| formula | system | functional | remark | result |
|---|---|---|---|---|
| wurtzite gallium mononitride | (v$_{\mathrm{Ga}}$ + v$_{\mathrm{N}}$) complex | DFT (r2SCAN) | a lower state of v_Ga–v_N(+2) may be missing | pair binding energy (positive if bound) for (v$_{\mathrm{Ga}}$–v$_{\mathrm{N}}$)$^{2+}$ from v$_{\mathrm{Ga}}^{+}$ + v$_{\mathrm{N}}^{+}$ 2.13 eV |
| tetragonal rutile tin(IV) oxide | (Al$_{\mathrm{Sn}}$ + Ta$_{\mathrm{Sn}}$) complex | hybrid DFT (HSE06) | - | pair binding energy (positive if bound) for (Al$_{\mathrm{Sn}}$–Ta$_{\mathrm{Sn}}$)$^{+}$ from Al$_{\mathrm{Sn}}^{0}$ + Ta$_{\mathrm{Sn}}^{+}$ 0.13 eV; pair binding energy (positive if bound) for (Al$_{\mathrm{Sn}}$–Ta$_{\mathrm{Sn}}$)$^{0}$ from Al$_{\mathrm{Sn}}^{-}$ + Ta$_{\mathrm{Sn}}^{+}$ 0.50 eV |